Simulation summary

r²SCAN run on SnZnGe2O6 (R3), neutral F interstitial, 40-atom cell finished: maximum change in position of a host atom = 0.477 Å
r²SCAN run on BaZnOS (Pca21), neutral S vacancy, 32-atom cell finished: maximum change in position of a host atom = 0.791 Å
r²SCAN run on InMnGaF6 (P312), neutral H interstitial, 27-atom cell finished: maximum change in position of a host atom = 1.927 Å
r2SCAN+D3(BJ) run on Hf2SnSe5Te (Cm, No. 8), neutral native tin interstitial (Sn(i)), 27-atom cell finished: maximum change in position of a host atom = 0.384 Å